HISS predicts that an O vacancy near the interface of amorphous SiO2 on β-Ga2O3(-201) (1.7 Å into the β-Ga2O3 from interface 1, at a site bonded to 3 Ga) (remark: one site in one model; a nearby site is lower; a lower state of another sort isn't counted; not converged with the cell's size; the same calculation in HSE06 missed its lab check) has a (+2/0) defect level above EV of β-Ga2O3 of 3.72 eV.
TASK predicts that O_i near the interface between amorphous Al2O3 and β-Ga2O3(-201) (at a depth of 3.1 Å in amorphous Al2O3 from interface 1, bonded to 2 Al + 1 O for q = +2 and to 3 Al for q = -2) (remark: one site in one model; a metastable level in HSE06; its depth differs with its charge; the same calculation in HSE06 missed its lab check) has a (0/-1) defect level above EV of β-Ga2O3 of 2.25 eV and a (-1/-2) defect level above EV of β-Ga2O3 of 2.17 eV.